DFT results

crystal, system, theory, remark, result
α-quartz SiO₂, "Zr-on-Si substitution adjacent to an Al-on-Si substitution, spin-polarized, total moment 2 μB at charge state +1 and 1 μB at charge state 0, not the lowest-energy structure but a metastable one at charge state +1", HSE06 + one-dimensional multiphonon theory, "the same atoms are lower as another defect; from an extrapolated curve; such values missed their lab check badly, and real capture can be far faster", direct multiphonon capture cross-section at 300 K (hole capture at charge 0) 4.4e-19 cm²; direct multiphonon capture cross-section at 150 K (hole capture at charge 0) 7.7e-21 cm²; direct multiphonon capture cross-section at 450 K (hole capture at charge 0) 2.3e-18 cm²; direct multiphonon capture coefficient at 300 K (hole capture at charge 0) 2.5e-12 cm³/s; activation energy of the capture cross-section near 300 K (hole capture at charge 0) 0.12 eV
baddeleyite-type HfO₂, "W-on-Hf substitution adjacent to a Si-on-Hf substitution, spin-polarized, total moment 1 μB at charge state +1 and 2 μB at charge state 0, not the lowest-energy structure but a metastable one at charge state +1", r2SCAN + one-dimensional multiphonon theory with HSE06 coupling, "the carrier changes its orbital on the way; the host also self-traps holes; from an extrapolated curve; other routes probably dominate; such values missed their lab check badly, and real capture can be far faster", direct multiphonon capture cross-section at 300 K (hole capture at charge 0) 4.2e-24 cm²
θ-Al₂O₃, "O vacancy, O sublattice position coordinated by 3 Al atoms, mean separation 1.83 Å, total spin magnetization 1 μB (charge state +1), 0 μB (charge state 0), metastable state of the 0 defect", r2SCAN + one-dimensional multiphonon theory with HSE06 coupling, "one charge is never the lowest (negative U); such values missed their lab check badly, and real capture can be far faster", direct multiphonon capture cross-section at 300 K (hole capture at charge 0) 1.4e-16 cm²
GaN, "F in an interstitial position adjacent to a P-on-N substitution, spin-polarized, total moment 1 μB at charge state +2 and 0 μB at charge state +1, not the lowest-energy structure but a metastable one at charge state +1", HSE06 + one-dimensional multiphonon theory, "it has rearranged away from the named sites; one charge is never the lowest (negative U); other routes probably dominate; depends on where the coupling is taken; such values missed their lab check badly, and real capture can be far faster", direct multiphonon capture cross-section at 300 K (electron capture at charge +2) 7.5e-19 cm²; direct multiphonon capture cross-section at 150 K (electron capture at charge +2) 5.2e-19 cm²; direct multiphonon capture cross-section at 450 K (electron capture at charge +2) 1.6e-18 cm²; direct multiphonon capture coefficient at 300 K (electron capture at charge +2) 1.9e-11 cm³/s; activation energy of the capture cross-section near 300 K (electron capture at charge +2) 0.03 eV